Simulation summary

Crystal; Space group; Case; Method; Remark; Step-step repulsion coefficient A (in an energy per length of A/w² for terraces of width w) [meV Å]
Cu; Fm-3m, cubic; open ledge with line direction [11-2] on the (111)-oriented surface, single-layer height, without reconstruction; LDA on rescaled PBEsol geometries; "not checked against measurements; fitted to a few narrow terraces"; 115
Rh; Fm-3m, cubic; close-packed ledge of type A, with a fourfold microfacet, on (111)-oriented surfaces, single-layer height, without reconstruction; r²SCAN+rVV10 on rescaled PBEsol geometries; "not checked against measurements; run without spin, though a magnetic state lies lower; not resolved from the numerical error"; 128